Simulation summary

Q: What does PBE give for LaYGa₂O₆ (R32, #155) (remark: without LO-TO splitting)?
A: The ω_max(Γ) is 665 cm⁻¹.

Task: estimate the CHGNet 0.3.0 (machine-learned potential) result for HfWTi₂O₈ (P4̄m2, #115) (+3% (110) biaxial strain).
Answer: V/N 13 A^3/atom

Q: What does rev-vdW-DF2 give for MoSeTe (Pm, #6) (-0.8% (001) biaxial strain)?
A: The lattice constant a is 5.862 Å, the b lattice parameter is 3.390 Å, the c lattice constant is 13.72 Å, the crystal density is 7.367 g/cm3, the mean nearest-neighbor separation is 2.600 Å and the smallest first-neighbour distance of selenium is 2.534 Å.

Q: What does PBEsol give for NiRu (P4/mmm, #123)?
A: The heat of formation is 0.2 eV per atom.